DFT results

cyclo[C(CH)CCCCH(O)] adsorbed on Ir(100)
functional: rev-vdW-DF2
shortest C–Ir bond length between adsorbate and surface: 2.06 Å
shortest O–Ir bond length between adsorbate and surface: 2.17 Å
C–H bond distance in the adsorbate: 1.10 Å
d_max(C-C) within the adsorbate: 1.56 Å
C–O bond distance in the adsorbate: 1.45 Å